## WSSe in P-3m1, neutral Se-on-S antisite, 24-atom cell
PBE+D3(BJ) results
average nearest-neighbor outward relaxation at the defect site: 0.026 Å
maximum change in position of a host atom: 0.027 Å

## Ni4MnAl3 in Im-3m
PBE results
remark: not the ground state; doubtful: it includes the strain energy of another functional's geometry
heat of formation: -0.5 eV atom⁻¹

## MnAs in Pnma, (100) surface, 8.1 Å film
PBEsol results
E$_{vac}$ − E$_{F}$: 4.9 eV

## ordered Mg$_{0.5}$Cd$_{0.5}$O in P4/mmm, No. 123, (110) slab, 6.9 Å thin film
PW91 results
conduction band minimum below the vacuum level: 3.9 eV

## F$_{4}$Sn in I4/mmm, No. 139, 2D form, thickness of 2 layers
PBE+D3(BJ) results
conduction band minimum below the vacuum level: 7.2 eV

## D03-ordered AlFe$_{3}$, Sn incorporated on the Al sublattice, dopant: Sn, 25%
r²SCAN results
density of electronic states g(E) within roughly 0.4 eV on either side of the Fermi level: 0.739 states/eV per atom
spin polarisation near the Fermi level: -54.24 %
net spin magnetization integrated over the cell: 28.82 Bohr magnetons
maximum local spin moment: 2.630 Bohr magnetons

## C$_{3}$Si$_{2}$ in I$\bar{4}$m2, No. 119, neutral He interstitial, in the carbon-rich limit, using a cell of 50 atoms
PBEsol+D3 results
remark: doubtful: it includes the strain energy of another functional's geometry
formation enthalpy: 3.1 eV

## Ta2W2Se7Te in P3m1, Br substituting for Se (site 5 of 7), 1 in 21
PBE+D3(BJ) results
density of electronic states g(E) within roughly 0.4 eV on either side of the Fermi level: 0.433 states/eV per atom